Simulation summary

[a mean-field microkinetic model on r²SCAN+rVV10//rev-vdW-DF2 (worse than guessing on published processes)] W deposition on an W(110) substrate by thermal ALD with sequential exposures to WO2Cl2 and then HCOOH, doses: 10 Pa for 2 s then 100 Pa for 10 s, with 5 s purges (remark: this model missed its lab check; saturation is unsure, as dense layers rebuild the surface; no growth of W, with solid WO2 favoured; that may be false, as this functional puts deposition too far uphill): net W growth per cycle (200 °C) = 0.00 atoms/nm²